interstitial H near the interface of amorphous HfO2 on amorphous SiO2, 4.0 Å into the amorphous HfO2 from interface 2, bonded to 1 O at charge +1, bonded to 3 Hf at charge -1 | HSE (remark: one site in one model; a metastable level; the H stays a proton, with its electrons on the stack's own atoms; not converged with the cell's size; its depth differs with its charge; this method missed its lab check; includes rebonding) | vertical transition level relative to the a-HfO2 valence band maximum, q = -1 → 0: 0.33 eV | relaxation energy after the vertical transition from charge -1 to 0: 2.69 eV | configuration-coordinate difference ΔQ between the 0 and -1 charge states: 11.0 amu^½ Å